diamond-cubic Ge (space group Fd-3m), P on Ge's site next to Sb on Ge's site, in its lowest form at each charge | DD-r²SCAN (remark: the pair may not be bound) | (0/2+) CTL above the VBM: 0.32 eV | pressure coefficient of the energy separation from the VBM up to the (+2/0) level: -6 meV/GPa | d[EC − ε(+2/0)]/dP: 54 meV/GPa